## PdTe2, nanosheet, +1% in-plane biaxial strain
PBEsol results
lowest optical phonon at the zone centre (negative if imaginary): 64.04 cm⁻¹

## Cd5MnSe2Te4 (Cm)
MACE-MPA-0 (machine-learned potential) results
lowest optical phonon at the zone centre (negative if imaginary): 32.75 cm⁻¹

## K2PdC2 (P-3m1), under uniaxial strain of +2.4% in the [0001] direction
PET-MAD-S 1.6 (machine-learned potential) results
lowest optical phonon at the zone centre (negative if imaginary): 60.47 cm⁻¹

## SnSiGe2 (I-42d), under uniaxial strain of +1% in the [001] direction
PBE results
lowest optical phonon at the zone centre (negative if imaginary): 64.86 cm⁻¹

## CoCl2 (P-3m1)
rev-vdW-DF2 results
lowest optical phonon at the zone centre (negative if imaginary): 159.0 cm⁻¹

## SiGe (Pmma), -3% biaxial strain parallel to (010), zero out-of-plane strain
GFN1-xTB (tight binding) results
lowest optical phonon at the zone centre (negative if imaginary): 63.63 cm⁻¹

## GeSi7 (Pmm2), sheared by +4.5% between the [100] and [010] axes
GFN1-xTB (tight binding) results
lowest optical phonon at the zone centre (negative if imaginary): 92.27 cm⁻¹

## NbAlN2 (P-3m1), -1.2% biaxial strain parallel to (0001)
r2SCAN results
lowest optical phonon at the zone centre (negative if imaginary): 226.5 cm⁻¹

## Al6N5P (Cm)
SevenNet-0 (machine-learned potential) results
lowest optical phonon at the zone centre (negative if imaginary): 129.4 cm⁻¹

## Fe4Ni3 (Immm)
MEAM (force field) results
lowest optical phonon at the zone centre (negative if imaginary): -37.22 cm⁻¹

## Mg3SSe2 (I-4m2)
r2SCAN results
lowest optical phonon at the zone centre (negative if imaginary): 74.11 cm⁻¹

## Ba4Bi2PN (Amm2)
PET-MAD-S 1.6 (machine-learned potential) results
lowest optical phonon at the zone centre (negative if imaginary): -49.17 cm⁻¹

## La2NiInSb4 (P-4m2)
PBE results
lowest optical phonon at the zone centre (negative if imaginary): -58.41 cm⁻¹

## LuPtNiSi2 (I4mm)
revPBE results
lowest optical phonon at the zone centre (negative if imaginary): 86.20 cm⁻¹

## Si3As4 (P31c)
r2SCAN results
lowest optical phonon at the zone centre (negative if imaginary): 59.01 cm⁻¹

## BaGaGeH (P3m1)
PBE results
lowest optical phonon at the zone centre (negative if imaginary): 96.42 cm⁻¹